DFT results

PBE gives the (0001) surface of hexagonal molybdenum phosphide a workfunction of 5.33 eV.

r2SCAN predicts that BaCuSi (P6_3/mmc, hexagonal) has a cell volume per atom of 25.1 Å^3/atom.

r2SCAN gives SrMg2Bi2 (P-3m1, trigonal) a cell volume per atom of 32.1 Å^3/atom.

VASP (PBEsol with hybrid band edges) gives SnS, doped with 10^19.95 cm⁻³ Na and 10^19.8 cm⁻³ Sb, grown at 375 °C with anion share 1 (remark: in holes, at the solubility limit) a common logarithm of the doping limit per cubic centimetre of 19.83.